Calculated properties

At the r²SCAN+D3(BJ)-ATM level, P substituting for Sb in KB2SbO6 in R-3 (1 in 4) shows a ΔE<sub>sub</sub> of -0.50 eV.
At the PBEsol level, Au<sub>Pt</sub> in intermetallic Ca<sub>3</sub>Pt<sub>2</sub>Ga<sub>4</sub> in C2/m, No. 12 (1 in 6) shows a ΔE<sub>sub</sub> of 0.54 eV.
At the HSE06 level, Re substituting for Nb in NbIr3 in Pm-3m (1 in 8) (remark: doubtful: it includes the strain energy of another functional's geometry) shows a ΔE<sub>sub</sub> of 2.83 eV.
At the PBEsol level, In<sub>Ag</sub> (site 1 of 4) in intermetallic Ag<sub>4</sub>Cu<sub>3</sub>Al in R3m, No. 160 (1 in 16) shows a ΔE<sub>sub</sub> of -0.28 eV.
At the r²SCAN+D4 level, Ga<sub>Hg</sub> in magnesium mercury telluride Mg<sub>3</sub>HgTe<sub>4</sub> in P-43m, No. 215 (1 in 4) shows a ΔE<sub>sub</sub> of 0.48 eV.
According to mBEEF, Cl substituting for F in alpha-cristobalite BeF2 in P41212 (1 in 16) (remark: doubtful: it includes the strain energy of another functional's geometry) has a ΔE<sub>sub</sub> of 2.87 eV.
At the PET-OMat-S (machine-learned potential) level, S<sub>N</sub> in Yb<sub>2</sub>CN<sub>2</sub>O<sub>2</sub> in P-3m1, No. 164 (1 in 8) shows a ΔE<sub>sub</sub> of 2.69 eV.
At the PBEsol level, Ba substituting for Ti in γ-TiAl in P4/mmm (1 in 16) (remark: doubtful) shows a ΔE<sub>sub</sub> of 3.79 eV.
According to WC, Zn substituting for Tl in Na2TlInS4 in P2/m (1 in 4) (remark: doubtful: it includes the strain energy of another functional's geometry) has a ΔE<sub>sub</sub> of -0.04 eV.
At the r²SCAN+SOC level, In<sub>Si</sub> (site 1 of 6) in SnSi<sub>6</sub>C<sub>4</sub>Ge<sub>3</sub> in P1, No. 1 (1 in 18) (remark: doubtful: it includes the strain energy of another functional's geometry) shows a ΔE<sub>sub</sub> of -1.27 eV.
At the r²SCAN+SOC level, Zn substituting for Sn (site 1 of 2) in AuAg12Sn3 in Amm2 (1 in 6) (remark: doubtful: it includes the strain energy of another functional's geometry) shows a ΔE<sub>sub</sub> of -0.05 eV.
According to PBEsol, Zn<sub>Ga</sub> (next to 1 In, 2 S and 1 Se) in a sheet of In<sub>3</sub>Ga<sub>3</sub>SSe<sub>5</sub> (1 in 9) has a ΔE<sub>sub</sub> of 0.79 eV.
At the r2SCAN level, S<sub>As</sub> in copper zinc arsenide CuZnAs in Cmc2<sub>1</sub>, No. 36 (1 in 8) shows a ΔE<sub>sub</sub> of 0.22 eV.
According to r2SCAN, S substituting for As (8-fold site) in Nb4Rh5As5 in I-4 (1 in 15) has a ΔE<sub>sub</sub> of 0.56 eV.
According to PET-OMat-S (machine-learned potential), Bi<sub>Te</sub> in Pb<sub>4</sub>S<sub>2</sub>SeTe in Pmm2, No. 25 (1 in 4) has a ΔE<sub>sub</sub> of 1.48 eV.
At the PBEsol level, Si<sub>Ga</sub> (next to 4 Cu, 9 Ga and 1 Sc) in intermetallic ScCu<sub>5</sub>Ga<sub>7</sub> in Cm, No. 8 (1 in 14) shows a ΔE<sub>sub</sub> of 0.40 eV.